Simulation summary

[LAK on r2SCAN geometries] amorphous In-Zn oxide (In:Zn = 1:1), In atom (bonded to 5 O; 3.42 Å from the defect) at interstitial H (charge -1; as a hydroxyl; nearest metals Zn at 2.3 Å, Zn at 2.5 Å, In at 2.8 Å, Zn at 3.3 Å and In at 3.3 Å) (remark: such values missed their lab check, which had only other elements; a learned potential made the glass; it may ionize in a larger cell; metals trap two of the electrons, and in HSE06 such forms are almost never as stable as charge +1): ¹¹⁵In quadrupolar coupling constant C_Q = 273 MHz
[LAK on r2SCAN geometries] a-InZnO (In:Zn = 2:1), In atom (bonded to 6 O; 3.80 Å from the defect) (the higher in coupling of 2 such) at an O vacancy holding one H (charge +1; as H on metal; the missing O was bonded to 3 In; nearest metals In at 2.0 Å, In at 2.3 Å, In at 3.4 Å, In at 3.6 Å and In at 3.8 Å) (remark: such values missed their lab check, which had only other elements; a learned potential made the glass): ¹¹⁵In quadrupolar coupling constant C_Q = -116 MHz
[LAK on r2SCAN geometries] a-InZnO (In:Zn = 5:1), In atom (bonded to 5 O at 2.01 to 2.26 Å), undefected host, quenched structure no. 5 (remark: such values missed their lab check, which had only other elements; a learned potential made the glass; the sign means little, as η is near 1): ¹¹⁵In quadrupolar coupling constant C_Q = 243 MHz
[LAK on r2SCAN geometries] amorphous In-Ga-Zn-O (In:Ga:Zn = 4:1:1), In atom (bonded to 6 O; 3.61 Å from the defect) at interstitial H (charge -1; as H on metal; nearest metals Ga at 1.6 Å, In at 2.8 Å, In at 3.1 Å, In at 3.3 Å and Ga at 3.3 Å) (remark: such values missed their lab check, which had only other elements; a learned potential made the glass; usually not the lowest form at this charge): ¹¹⁵In quadrupolar coupling constant C_Q = 143 MHz
[r2SCAN] a-InGaO (In:Ga = 2:1), In atom (bonded to 5 O and 1 H; to 6 O without the defect; 1.97 Å from the defect) at an O vacancy holding two H (charge +2; as one H on metal and a hydroxyl; the missing O was bonded to 4 In; nearest metals In at 2.1 Å, In at 2.2 Å, In at 2.5 Å, In at 2.6 Å and Ga at 3.6 Å) (remark: such values missed their lab check, which had only other elements; a learned potential made the glass): ¹¹⁵In quadrupolar coupling constant C_Q = 84 MHz, quadrupolar asymmetry = 0.33
[LAK on r2SCAN geometries] amorphous In-Ga-Zn-O (In:Ga:Zn = 2:1:3), In atom (bonded to 6 O; to 5 O without the defect; 3.15 Å from the defect) at interstitial H (charge -1; as H on metal; nearest metals Ga at 1.6 Å, Zn at 1.9 Å, Zn at 3.1 Å, In at 3.2 Å and In at 3.3 Å) (remark: such values missed their lab check, which had only other elements; a learned potential made the glass; usually not the lowest form at this charge; includes a lasting rearrangement of the glass): ¹¹⁵In quadrupolar coupling constant C_Q = -415 MHz
[LAK on r2SCAN geometries] amorphous In-Ga oxide (In:Ga = 3:1), In atom (bonded to 6 O at 2.12 to 2.26 Å), defect-free, quenched sample 8 (remark: such values missed their lab check, which had only other elements; a learned potential made the glass): ¹¹⁵In quadrupolar coupling constant C_Q = 155 MHz
[LAK on r2SCAN geometries] amorphous In-Ga-Zn-O (In:Ga:Zn = 3:1:1), In atom (with a share of the trapped electrons; neighbours O at 2.15, 2.18, 2.24 and 2.26 Å; nearest metal Zn at 2.68 Å; 3.42 Å from the defect) at interstitial H (charge -1; as a hydroxyl; nearest metals In at 2.3 Å, Zn at 2.3 Å, Zn at 2.6 Å, In at 2.7 Å and In at 2.8 Å) (remark: such values missed their lab check, which had only other elements; a learned potential made the glass; it may ionize in a larger cell; metals trap two of the electrons, and in HSE06 such forms are almost never as stable as charge +1): ¹¹⁵In quadrupolar coupling constant C_Q = 164 MHz, quadrupolar asymmetry = 0.63